Computed values

[DFT-LDA] rock-salt ZrC in Fm-3m, S substituting for C, 1 in 16: density of states within about 0.4 eV of the Fermi level = 0.206 states/eV per atom
[PET-MAD-S 1.6 (machine-learned potential)] Ti4AuIn3 in P4/mmm, Al_In (site 2 of 2), site fraction 1/12: substitution energy = -0.34 eV
[HSE12s] ZrSnS4 in Pmn2_1, freestanding sheet, 1-layer: theoretical smallest direct gap = 1.875 eV
[HSE03] Ba3Zn2P4 in C2/m, (0 1 0) face, d_slab = 4.3 Å: theoretical band gap = 0.71 eV
[DFT-LDA] In4NPAs2 in P-42m, S_As, site fraction 1/8: substitution energy = -1.18 eV
[rVV10] MnCoNi2Al4 in P4/mmm: volume = 12.1 Å³ per atom
[GGA-PBEsol] BSi2P in I-42d: energy of formation = -0.18 eV per atom
[r2SCAN meta-GGA] Ni3PdAu2Zn2 in Fmmm: mean distance from Pd to its 12 nearest neighbours = 2.673 Å
[HSE06 hybrid DFT] NpCl3 in P6_3/m, (0001) face, d_slab = 10.5 Å: theoretical band gap = 3.19 eV
[MACE-MPA-0 (machine-learned potential)] Ni7Cu5 in Pmm2: energy of formation = 0.01 eV per atom
[GGA-PBEsol] Ge3Si7C2 in P3m1, C_Si (q = 0) (site 1 of 7), 48-atom supercell, referenced to the pure elements: defect formation energy = 0.97 eV
[GGA-PBEsol] CsMgAgSe2 in C2/m, Ag_Mg (q = 0), cell size N_atoms = 30: theoretical widest gap near the Fermi level = 1.947 eV, theoretical gap between filled and empty levels = 0.000 eV